formula  space group  system  functional  remark  result  lab value
SrCaSi4  I-4m2  Mg substituting for Ca, 1 in 5  HSE06  -  density of states within about 0.4 eV of the Fermi level 0.248 states/eV per atom  -
CoNi2Cu  R-3m  (11-20) surface, 7.4 Å film  HSE06  doubtful: it includes the strain energy of another functional's geometry  surface energy 1.35 J/m2  -
YAlGeO₅  Pbam  F_O center (next to 2 Ge), 1 out of 20  SevenNet-0+D3(BJ) (machine-learned potential)  -  substitution energy 0.49 eV  -
double perovskite Ba₂CaReO₆  I4/m  Tc_Re center, 1 out of 4  PBEsol  -  density of states within about 0.4 eV of the Fermi level 0.440 states/eV per atom  -
Sc₂Co₃Cu₄  Fmmm  -  BEEF-vdW  -  density of states within about 0.4 eV of the Fermi level 0.682 states/eV per atom; spin polarisation near the Fermi level -26.66 %; largest spin moment on one atom 1.243 μB  -
Sc₆O₅  C2/m  -  PBEsol  -  formation energy -2.80 eV/atom  -
chalcopyrite cadmium germanium arsenide  -  Li_Cd center, 1 out of 8  r²SCAN  -  substitution energy -0.04 eV  -
SbSe  P-3m1  Cl substituting for Se (site 3 of 3), 1 in 24  HSE06+D3(BJ)  doubtful: it includes the strain energy of another functional's geometry  substitution energy 0.34 eV  -
Ca₃Mg₂Au₃  P6₃/mcm  Mg_Ca[0] center, 32-site supercell, all Δμ = 0 relative to the elemental phases  HSE06  doubtful: it includes the strain energy of another functional's geometry  formation energy 0.34 eV  -
ordered InP₀.₈₇₅Sb₀.₁₂₅  R3m  Sb_In[0] center (site 7 of 8), 48-site supercell, all Δμ = 0 relative to the elemental phases  PBEsol  -  formation energy 1.36 eV  -
Sr₂Ag(001) slab  C2/m  slab thickness = 22.5 Å  HSE06  doubtful: it includes the strain energy of another functional's geometry  surface energy 0.45 J/m2  -
MgLaRh₄  F-43m  v_La[0] center, periodic cell with 24 atoms  SCAN+rVV10  -  density of states within about 0.4 eV of the Fermi level 1.008 states/eV per atom  -
BaSrSn2F12  R-3m  -  vdW-DF3-opt2  doubtful: it includes the strain energy of another functional's geometry  formation energy -3.16 eV/atom  -
ringwoodite (magnesium orthosilicate)  -  Sr_Mg center, 1 out of 8  PBEsol  -  computed widest gap near the Fermi level 3.816 eV; computed gap between filled and empty levels 3.816 eV  undoped Mg2SiO4 (forsterite, olivine, Pnma): band gap = 8.8 eV (approximate)
MgScAlO4  Imma  neutral Sc-on-Al antisite, 28-atom cell  DD-RSH-CAM  -  computed widest gap near the Fermi level 7.894 eV; computed gap between filled and empty levels 7.894 eV  -
ZrSnPtSe₅S  Cm  -  r²SCAN+rVV10  -  computed band gap 0.85 eV  -
BaPt  P6₃/mmc  Al_Pt center, Al doping level: 25%  HSE06  doubtful: the k-mesh, or the interpolation on it, may be too coarse  net spin moment of the cell 0.000 μB; largest spin moment on one atom 0.000 μB  -
A15 Mo₃Sn  -  Y_Sn center, 1 out of 8  HSE06  -  substitution energy 2.38 eV  -
wurtzite-derived Mg₂PN₃  -  Se_N center (next to 2 P), 1 out of 18  HSE06  -  lattice constant a 9.628 Å; lattice constant b 5.670 Å; lattice constant c 5.054 Å; mean distance from the doped site to its 2 nearest neighbours 2.219 Å; change in volume per atom 6.894 %  -
Be₂Zn₃S₃Se₂  R3m  v_Zn[0] center (next to 3 S and 1 Se), periodic cell with 70 atoms  BEEF-vdW  doubtful: the moment doesn't fit the electron count, so bands are partly filled on this k-mesh  net spin moment of the cell 1.001 μB; largest spin moment on one atom 0.079 μB  -
Y₃Cu₂Zn₄(001) slab  C2/m  slab thickness = 22.7 Å  HSE06  -  density of states within about 0.2 eV of the Fermi level 0.627 states/eV per atom  -
HfTiMoNi(110) slab  P4mm  slab thickness = 6.7 Å  HISS+SOC  -  work function 4.16 eV  -
Ta4Ga2N  Pbam  (100) surface, 10.8 Å film  HSE06  -  computed band gap 0.00 eV  -
Ca₂ZnGa₆(110) slab  C2/m  slab thickness = 5.0 Å  HISS  -  work function 2.79 eV  -